DFT results

1. SnCd<sub>8</sub>Ge<sub>7</sub>P<sub>16</sub> (No. 82): r2SCANh mass density 4.63 g/cm³, energy relative to competing phases 4 meV/atom
2. Bi<sub>3</sub>Te<sub>4</sub> (No. 164): optB86b-vdW ΔE<sub>f</sub> -0.21 eV per atom
3. (110)-oriented A15 AlNb<sub>3</sub> surface (No. 223): r²SCAN E<sub>vac</sub> − E<sub>F</sub> 3.99 eV
4. Ta<sub>3</sub>GeN (No. 63): r2SCAN+rVV10 calculated band-gap energy 0.00 eV
5. Heusler FeCo<sub>2</sub>Ge: r2SCAN+rVV10 mass density 8.90 g/cm³, energy relative to competing phases -27 meV/atom, cohesive energy 4.97 eV per atom, Fermi-level density of states 0.15 per eV per atom
6. Zr<sub>4</sub>Sc<sub>5</sub>N<sub>10</sub> (No. 12): r2SCAN, for its lowest face specific surface energy 1.31 J m⁻², WF 2.84 eV
7. (100)-oriented InCuSiS<sub>4</sub> surface (No. 82): the study of adsorption in HSE06+D4 (starting from r2SCAN's structures) (remark: at this coverage) HSE06+D4 adsorption energy of hydrogen 0.67 eV
8. TaZr<sub>3</sub>Se<sub>8</sub> (No. 166): r2SCAN+D4 average volume per atom 25.5 Å³ per atom
9. tetragonal zircon VBiO<sub>4</sub> (No. 141): derived from a search for surface states (r2SCAN) semilocal E<sub>g</sub>(surface)/E<sub>g</sub>(bulk) 96 %
10. Mg<sub>2</sub>BN<sub>2</sub>Br (No. 15): HSE net magnetic moment μ 0.00 μB per atom
11. Sn<sub>3</sub>GeO<sub>8</sub> (No. 71): evGW0 from r2SCAN evGW0 direct band gap 3.21 eV
12. Cu<sub>3</sub>Mg<sub>2</sub>Ge (No. 194): r²SCAN calculated band-gap energy 0.00 eV
13. (010)-oriented GaFe<sub>4</sub>Mn surface (No. 2): r²SCAN r²SCAN adsorption energy of O -1.07 eV, r²SCAN adsorption energy of C 1.72 eV, r2SCAN-calculated ΔΔE_ads(C − O) 2.788 eV
14. (131)-oriented CuPt<sub>4</sub>Mg surface (No. 65): r²SCAN energy of adsorption of CH<sub>3</sub> (r²SCAN meta-GGA) 0.41 eV
15. Ga<sub>12</sub>CoY<sub>4</sub> (No. 229): revTPSS average volume per atom 17.8 Å³ per atom
16. gamma-BeLi<sub>2</sub>SiO<sub>4</sub>: r²SCAN ΔE<sub>f</sub> -2.82 eV per atom
17. Zr2SiAs3 (P-4m2), (001) surface, sites: 1: RPA, on RPBE's structures RPA adsorption energy of H -0.33 eV
18. Al<sub>5</sub>Cu (No. 123): r2SCAN+rVV10 mass density 3.67 g/cm³, energy relative to competing phases 45 meV/atom, cohesive energy 3.86 eV per atom, Fermi-level density of states 0.35 per eV per atom
19. AlGeO<sub>3</sub> (No. 162): HSE calculated minimum direct band gap 5.13 eV, calculated fundamental gap including spin–orbit effects 5.13 eV
20. (001)-oriented SnCdCu<sub>2</sub>TeSe<sub>3</sub> surface (No. 8): HSE06, as a correction to r2SCAN+rVV10 (remark: from the mean of two faces 0.3 eV apart) HSE06 ionization potential of the most stable surface 5.21 eV, electron affinity (EA) from the HSE06 hybrid functional 4.45 eV
21. HgAg<sub>2</sub>SiSe<sub>4</sub> (No. 121): QSGW with the vertex bandgap E<sub>g</sub> (QSGW + vertex) 1.20 eV, lowest direct QP bandgap (QSGW incl. vertex correction) 1.28 eV
22. GaIn<sub>3</sub>Sb<sub>4</sub> (No. 121): r2SCAN+rVV10 mass density 5.67 g/cm³, energy relative to competing phases 5 meV/atom, cohesive energy 2.97 eV per atom
23. AgLa<sub>5</sub>Te<sub>4</sub> (No. 12), elements: metals: r²SCAN minimum site-exchange energy of two unlike atoms -0.03 eV
24. Cu2Al2Te3Se (C2): r²SCAN ΔE<sub>f</sub> -0.49 eV per atom